Computed values

Within r2SCAN+rVV10, the Rb-Ca-Eu-Bi compound Rb2CaEuBi2 in No. 115 is found to have a ΔH_f of -0.85 eV per atom.
Within r2SCAN, NaEuCoH6 (sodium europium cobalt hydride) in No. 216 is found to have a ΔH_f of -0.48 eV per atom.
LiTi4S8 (lithium titanium sulfide) in No. 12 was studied in r2SCAN, where its ΔH_f equals -1.56 eV per atom.
Within r2SCAN, the Ag-Au compound Ag5Au6 in No. 12 is found to have a ΔH_f of -0.01 eV per atom.